{"compound": "orthorhombic ordered Al0.5In0.5Se", "space_group": "Pmmm", "system": "superlattice, 3/3 stacking", "method": "MS-B86bl", "density of states within about 0.4 eV of the Fermi energy [states/eV per atom]": 0.255}
{"compound": "monoclinic Sc2InAlN4", "space_group": "Pm", "method": "GAM", "average electron effective mass [m_0]": 0.26}
{"compound": "tetragonal Sb", "space_group": "I41/amd", "method": "PBEsol", "density of states within about 0.4 eV of the Fermi energy [states/eV per atom]": 0.541}
{"compound": "tetragonal Be8CoIrAl2", "space_group": "P-4m2", "system": "superlattice, 2/2 stacking", "method": "PBEsol", "V/N [Å³/atom]": 9}